Computed values

crystal  method  result
TaC-gated stack (high-k: 2.3 nm HfO₂, IL: 0.5 nm SiO₂) incorporating 3 N (O plane) and 3 Ru (contact plane)  drift-diffusion with the PBEsol/HSE06 barrier  gate voltage at threshold 0.275 V
1.4 nm HfO₂ film on 0.7 nm SiO₂ with a top electrode of WC and 3 N in the oxygen atomic layer  VASP (PBE)  gate voltage at threshold 0.186 V; log₁₀ of the leakage current density through the gate stack -1.61 A/cm²; gate effective work function 4.39 eV
TiN-gated stack (high-k: 1.9 nm HfO₂, IL: 0.7 nm SiO₂) incorporating 3 N (O plane) and 4 Mo (contact plane)  drift-diffusion with the PBEsol barrier (HSE06 oxide band edges)  gate voltage at threshold 0.277 V; channel charge density 6.28 10¹²/cm²
TiC gate on 1.8-nm-thick HfO₂ and 0.7-nm-thick SiO₂ with a capping plane containing 1 Si and an oxygen plane containing 2 N  Ours   (PBE)  gate voltage at threshold -0.112 V; gate effective work function 4.09 eV; work of separation per unit area 7.93 J/m²
MoC gate on 1.8-nm-thick HfO₂ and 0.7-nm-thick SiO₂ with a capping plane containing 1 Al and an oxygen plane containing 2 N  Ours   (r²SCAN)  gate voltage at threshold -0.0303 V; channel charge density 11.6 10¹²/cm²; gate effective work function 4.17 eV
HfN on 2.6 nm HfO2 and 0.5 nm SiO2, oxygen plane with 1 C and 2 N, contact plane with 3 Ga, second plane with 3 C and 1 vacant  Ours   (PBE)  gate voltage at threshold -0.0452 V; log₁₀ of the leakage current density through the gate stack -4.66 A/cm²; gate effective work function 4.16 eV; work of separation per unit area 5.82 J/m²